First-principles data

## an O vacancy with added N near the interface of amorphous Al2O3 on ZnO(11-20), 0.5 Å into the amorphous Al2O3 from interface 1
HISS results
remark: one site in one model; the glass itself may hold the carrier; the defect moves or rebonds away from this site; includes a wider rearrangement of the stack; the same calculation in HSE06 missed its lab check
+5/+3 trap level above the ZnO valence band edge: 0.81 eV

## bare, unpassivated (111) Cu2O, F atom (in C5HF6O2; bonded to C; one of 6 alike) of reacted hexafluoroacetylacetone (enol) (split into C5HF6O2 (on Cu) and H (on O)), 0.81 nm⁻² coverage
HSE06 ΔSCF on r2SCAN+rVV10 geometries results
remark: its lab check passed, but had no case like this; another termination may be more stable; the surface is metastable, as it has a lower form; includes a rearrangement of the slab; other products may be lower; less sure, as electrons probably drifted into a level that the hole pulls down
F 1s BE (vs. E_vac of the adsorbate-free surface, one-point calibration to experiment): 693.25 eV

## monoclinic HfO2, space group P21/c, doped with scandium (6.25% of cation sites) and containing 1.56% compensating oxygen vacancies, lattice-matched to the polar phase's (001) plane under 0% biaxial strain, own minimum-energy orientation, cation disorder from a single Hf30Sc2O63 SQS
HSE06 on r2SCAN+rVV10 geometries results
remark: not checked against measurements
HOMO energy relative to the polar Pca2_1 film, anion-aligned: -0.07 eV
CBO with respect to the polar Pca21 film, aligned at the anions: 0.14 eV

## perovskite SrTiO3 with 4 Ca for Sr and 4 Hf for Ti in 8 formula units, one quasi-random cell, stress-free, space group P1, pseudocubic axes a ≤ b ≤ c, single domain at 0 K and fixed strain
DFT-LDA results
remark: the same calculation in r2SCAN+rVV10 missed its lab check; the perovskite cell's tilts and polarity may come from its cation order; the cell is polar, so this may be a frozen ferroelectric's response; omits the quantum motion that keeps real SrTiO3 non-polar
⟨ε_s⟩: 60.6
ε_s along a: 86.3
b-axis static k value: 49.0
c-axis static dielectric constant: 46.5

## Bi at the coincidence boundary between Cu (111) and hexagonal wurtzite AlN (0001) terminated by Al, A = 0.72 nm² per solute, coincidence lattice of 13:9 surface meshes, azimuthal rotation 13.9°, AlN strained by -2.2% and -2.2%
RPBE results
remark: not checked against measurements; an idealized interface, with no sites tried inside the AlN
E_seg,min (from a bulk Cu substitutional site, negative if bound): -0.77 eV

## initially bare Si(100), with buckled dimers (p(2×2)), after adding 13.5 F per nm², one impact of a neutral 25 eV Kr atom, incident along the normal, on a line that passes 0.72 Å from F 1.0 Å above the top and 1.81 Å from Si 0.2 Å below the top, slab at 0 K, depths below the host's highest atom, negative above it
r2SCAN molecular dynamics results
remark: the total energy wasn't well conserved; one trajectory, not a mean
kinetic energy carried by the projectile 55.9 fs into the trajectory: 6.09 eV
kinetic energy carried by the projectile 76.8 fs into the trajectory: 2.42 eV
kinetic energy carried by the projectile 235.9 fs into the trajectory: 1.31 eV
kinetic energy carried by the projectile 337 fs into the trajectory: 2.14 eV
kinetic energy carried by the projectile 421 fs into the trajectory: 2.09 eV
kinetic energy carried by the projectile 541 fs into the trajectory: 2.13 eV

## orthorhombic iridium monosilicide (IrSi) (space group Pnma), vacancy-mediated hafnium diffusion, at an Ir lattice site with a paired Ir vacancy, cell axes ordered b < a < c
PBEsol on r2SCAN geometries results
remark: the same calculation in r2SCAN missed its lab check
activation energy of diffusion at a fixed vacancy concentration: 2.67 eV

## amorphous In-Ga oxide (In:Ga = 1:1), O atom (bonded to 1 In and 2 Ga; 2.65 Å from the defect) at interstitial H (charge -1; as H on metal; nearest metals Ga at 1.5 Å, Ga at 1.7 Å, Ga at 2.9 Å, In at 3.0 Å and In at 3.3 Å)
HSE06 on r2SCAN geometries results
remark: such values missed their lab check; a learned potential made the glass; usually not the lowest form at this charge
¹⁷O QCC (C_Q): 5.59 MHz